Ta5Fe [P4/mmm] | HSE06 hybrid DFT | density of states within about 0.2 eV of the Fermi energy: 0.704 states/eV per atom | spin polarisation in the vicinity of the Fermi level: 5.33 % | maximum site-projected spin moment: 2.246 Bohr magnetons
MnFe2Co8Ni [Cmm2], (010)-oriented surface, 5.2 Å film | r2SCAN meta-GGA (remark: doubtful: it includes the strain energy of another functional's geometry) | surface energy per unit area: 2.28 J/m2
CuHfNS [R-3m], (11-20) surface, 3.6 Å film | HSE06 hybrid DFT | ionization energy: 5.87 eV
BaSiTe3 [P-1], (001)-oriented surface, 7.9 Å film | DFT-LDA (remark: doubtful: it includes the strain energy of another functional's geometry) | surface energy per unit area: 0.28 J/m2
ZnSn2 [Fm-3m], copper incorporated on the zinc sublattice (Cu_Zn), 1 in 8 | r2SCAN+SOC | energy of substitution: -0.15 eV
α-P3N5 [C2/c], Si substituting for N (site 3 of 3), 1 in 30 | HSE06 hybrid DFT | length of lattice vector a: 8.206 Å | b: 5.875 Å | lattice parameter c: 9.219 Å | mean dopant-site bond length (CN = 3): 2.142 Å | ΔV_atom/V_atom: 2.224 %
PdAuSn4 [P4/mmm], antimony incorporated on the tin sublattice (Sb_Sn), 1 in 16 | r2SCAN+D3(BJ) | energy of substitution: 0.29 eV
Ti2Mo3 [R-3m], (11-20)-oriented surface, 8.8 Å film | r2SCAN meta-GGA | avg. NN distance r_NN: 2.588 Å | extent of the slab's atomic coordinates along the surface normal: 6.499 Å | closest atom–atom distance: 2.544 Å
CoMg8 [P-62m] | PET-OMat-S (machine-learned potential) | volume per atom: 20.9 A^3/atom
ScPd4Ga2Al [R-3m] | HSE06 hybrid DFT | density of states within about 0.2 eV of the Fermi energy: 0.344 states/eV per atom
Pt4SSe5Te2 [P3m1], As substituting for Se (site 1 of 5), 1 in 15 | PET-OMat-S (machine-learned potential) (remark: doubtful: it includes the strain energy of another functional's geometry) | energy of substitution: 0.28 eV
V2Si2O7 [C2/m], Ga substituting for Si, 1 in 6 | GAM | total spin magnetic moment of the cell: 11 Bohr magnetons | maximum site-projected spin moment: 1.897 Bohr magnetons